tetragonal MgSc₂Sn₂ in P4/mbm, neutral Sc antisite on the Sn site (ScSn), 30-atom supercell, referenced to the pure elements
functional: TPSS
remark: doubtful: it includes the strain energy of another functional's geometry
defect formation energy: 2.31 eV

Pt7Ag6 in R-3m, neutral Ag-on-Pt antisite (6-fold site), 52-atom cell, Ag-rich
functional: r²SCAN+SOC
remark: doubtful: it includes the strain energy of another functional's geometry
defect formation energy: 0.45 eV

monoclinic ZrTaSn₂Se₈ in P2/m, neutral Se vacancy (VSe) (next to 2 Sn and 1 Ta), 36-atom supercell, referenced to the pure elements
functional: rev-vdW-DF2
remark: doubtful: it includes the strain energy of another functional's geometry
defect formation energy: 0.87 eV

NbAuAl in I4mm, neutral Al vacancy, 27-atom cell, from the pure elements
functional: HSE06
remark: doubtful: it includes the strain energy of another functional's geometry
defect formation energy: 1.94 eV

hexagonal MgScGa in P6₃/mmc, neutral Ga vacancy (VGa), 36-atom supercell, referenced to the pure elements
functional: PBEsol
defect formation energy: 2.42 eV

trigonal In₅GaP₂As₄ in P3m1, neutral As antisite on the P site (AsP) (next to 4 In), 36-atom supercell, referenced to the pure elements
functional: r²SCAN
defect formation energy: -0.03 eV

HfTa5C6 in P4/mmm, neutral Ta vacancy (site 1 of 3), 48-atom cell, from the pure elements
functional: r²SCAN
defect formation energy: 3.97 eV

tetragonal CaPd₂Ag₄ in I4/mmm, neutral Pd vacancy (VPd), 28-atom supercell, referenced to the pure elements
functional: r²SCAN+SOC
remark: doubtful: it includes the strain energy of another functional's geometry
defect formation energy: 1.52 eV

monoclinic In₃AlP₂As₂ in C2, neutral interstitial Cu (Cuᵢ), 32-atom supercell, referenced to the pure elements
functional: BEEF-vdW
remark: doubtful: it includes the strain energy of another functional's geometry
defect formation energy: 1.75 eV

tetragonal Cs₂CuAuCl₂Br₄ in I4/mmm, neutral Cs vacancy (VCs), 30-atom supercell, referenced to the pure elements
functional: SCAN+rVV10
remark: doubtful: it includes the strain energy of another functional's geometry
defect formation energy: 5.18 eV

tetragonal CrCo₂Zn₂ in I4/mmm, neutral Co antisite on the Cr site (CoCr), 25-atom supercell, referenced to the pure elements
functional: PBEsol
defect formation energy: 0.12 eV

In2GaAl3As6 in P3m1, neutral As interstitial, 36-atom cell, from the pure elements
functional: mBEEF
remark: doubtful: it includes the strain energy of another functional's geometry
defect formation energy: 3.17 eV

cubic Y₆Al₂N in Fm3̄m, neutral N vacancy (VN), 36-atom supercell, referenced to the pure elements
functional: r²SCAN+D3(BJ)
defect formation energy: 4.48 eV

orthorhombic Pt₇Cu₅ in Pmm2, neutral interstitial H (Hᵢ), 36-atom host supercell, Cu-rich regime
functional: optB86b-vdW
remark: doubtful: it includes the strain energy of another functional's geometry
defect formation energy: 0.40 eV

orthorhombic SnSi₅C₆ in Pmm2, neutral Si antisite on the C site (SiC) (site 1 of 4), 48-atom supercell, referenced to the pure elements
functional: HSE06
defect formation energy: 3.85 eV

hexagonal Hf₆PtIn₂ in P6̄2m, neutral interstitial B (Bᵢ), 27-atom supercell, referenced to the pure elements
functional: HSE06
remark: doubtful: it includes the strain energy of another functional's geometry
defect formation energy: 0.33 eV

monoclinic LiRuBi₂O₆ in P2₁/c, neutral Bi antisite on the Li site (BiLi), 40-atom supercell, referenced to the pure elements
functional: MACE-MPA-0+D3(BJ) (machine-learned potential)
remark: not the ground state
defect formation energy: 2.52 eV

tetragonal Ba₄SrAu₂O₈ in I4/mmm, neutral Sr interstitial (Srᵢ), 30-atom supercell, referenced to the pure elements
functional: PBEsol
remark: doubtful
defect formation energy: 0.18 eV

trigonal Ba₆RhSb₂ in P31m, neutral Rh interstitial (Rhᵢ), 27-atom supercell, referenced to the pure elements
functional: PET-OMAD-S (machine-learned potential)
defect formation energy: -0.47 eV

InSbSSe₂, neutral Se antisite on the In site (SeIn) in a sheet, 35-atom supercell, referenced to the pure elements
functional: SCAN+rVV10
remark: doubtful: it includes the strain energy of another functional's geometry
defect formation energy: 2.33 eV

trigonal Au₃Cu₅Sn₈ in P3̄m1, neutral interstitial H (Hᵢ), 48-atom supercell, referenced to the pure elements
functional: PBEsol
defect formation energy: 0.82 eV

monoclinic Pd₂As in Cc, neutral Pd antisite on the As site (PdAs) (8-fold site), 36-atom host supercell, As-rich regime
functional: r²SCAN
defect formation energy: 2.11 eV

rhombohedral GaB₄P₅ in R3m, neutral interstitial Li (Liᵢ), 30-atom supercell, referenced to the pure elements
functional: PET-OMAD-S (machine-learned potential)
defect formation energy: 0.48 eV

monoclinic Cs₂BaI₄ in C2/m, neutral Ba vacancy (VBa), 28-atom supercell, referenced to the pure elements
functional: r²SCAN
defect formation energy: 7.32 eV